DFT results

According to r²SCAN, Li$_{2}$CaZrS$_{4}$ (C2) has an energy of formation of -1.87 eV/atom.

At the r²SCAN level, SrNiGe2 (Cmcm) shows an energy of formation of -0.55 eV/atom.

According to r²SCAN, Ra$_{2}$Nb$_{2}$O$_{7}$ (Cmc2$_{1}$) has an energy of formation of -3.10 eV/atom.

According to r²SCAN, BaHS(BH$_{4}$) (Cm) has an energy of formation of -0.65 eV/atom.

At the r²SCAN level, MgTa$_{3}$C$_{4}$ (Pm-3m) shows an energy of formation of -0.43 eV/atom.

According to rev-vdW-DF2, SnGeO3 (R-3) has an energy of formation of -1.64 eV/atom.

According to r²SCAN, Be$_{2}$PdS$_{3}$ (P4$_{2}$/mmc) has an energy of formation of -0.95 eV/atom.

At the r²SCAN level, NiAs$_{2}$O$_{6}$ (P-31m) shows an energy of formation of -1.31 eV/atom.

According to r²SCAN, Pa$_{3}$Sb$_{4}$ (I-43d) has an energy of formation of -0.66 eV/atom.

At the GGA-PBEsol level, RbCd$_{4}$SnAs$_{2}$ (R-3m) shows an energy of formation of -0.15 eV/atom.

At the r2SCAN+rVV10 level, KSeO$_{2}$F (Pnma) shows an energy of formation of -1.69 eV/atom.

According to r2SCAN+rVV10, Ba$_{2}$HfSe$_{4}$ (I4/mmm) has an energy of formation of -2.04 eV/atom.

At the r2SCAN+rVV10 level, PdCdSb (F-43m) shows an energy of formation of -0.37 eV/atom.

At the r²SCAN level, ZrNbFe3Co (R3m) shows an energy of formation of -0.09 eV/atom.

At the r²SCAN level, ThPt2 (I4/mmm) shows an energy of formation of -1.33 eV/atom.

According to r²SCAN, ThRh$_{3}$B (P6$_{3}$/mmc) has an energy of formation of -0.82 eV/atom.

According to r2SCAN+rVV10, Rb$_{2}$MgTe$_{2}$ (Ibam) has an energy of formation of -1.25 eV/atom.

According to r²SCAN, Ti$_{3}$Os$_{2}$BeGa$_{3}$ (P-62m) has an energy of formation of -0.45 eV/atom.

At the r2SCAN+rVV10 level, BiCl$_{3}$ (P-3) shows an energy of formation of -1.22 eV/atom. In the lab, BiCl3 (phase not stated) shows a formation enthalpy of -379.1 kJ/mol (298 K).

At the r2SCAN+rVV10 level, LiGaO$_{2}$ (P-4m2) shows an energy of formation of -2.22 eV/atom.

According to HSE, KSi2N3 (C2/c) has an energy of formation of -1.00 eV/atom.

According to GGA-PBEsol, LiNiSb (P6$_{3}$/mmc) has an energy of formation of -0.40 eV/atom.

At the r2SCAN+rVV10 level, NaNbBr$_{3}$Cl$_{5}$ (P1) shows an energy of formation of -1.28 eV/atom.

At the r2SCANh level, Ba$_{2}$SrBiP (P-6m2) shows an energy of formation of -1.06 eV/atom.

According to GGA-PBEsol, RaSrMg2Se4 (Cm) has an energy of formation of -1.58 eV/atom.

According to HSE, Rb$_{4}$ZnSbCl$_{3}$ (P4/nmm) has an energy of formation of -1.52 eV/atom.

According to r²SCAN, NiPt$_{2}$Zn$_{3}$Sn$_{3}$ (I-4m2) has an energy of formation of -0.38 eV/atom.

At the r²SCAN level, Sr$_{2}$ZrSi$_{3}$O$_{10}$ (P-1) shows an energy of formation of -3.25 eV/atom.

At the r2SCAN+rVV10 level, WSeBr4 (P21) shows an energy of formation of -0.51 eV/atom.

According to r2SCAN+rVV10, AgScSe2 (P63mc) has an energy of formation of -1.25 eV/atom.

At the HSE level, AgCuZrS$_{3}$ (Pmma) shows an energy of formation of -0.98 eV/atom.

At the GGA-PBEsol level, ordered Cs$_{0.5}$Li$_{0.5}$Cl (C2/c) shows an energy of formation of -1.96 eV/atom.